Simulation summary

CdS (cadmium sulfide) (No. 194); PBEsol+D3(BJ) (remark: doubtful: it includes the strain energy of another functional's geometry); energy relative to the wurtzite structure: 34.48 meV/atom
InN (indium nitride) (No. 187); rSCAN (remark: doubtful: it includes the strain energy of another functional's geometry); energy relative to the wurtzite structure: 589.4 meV/atom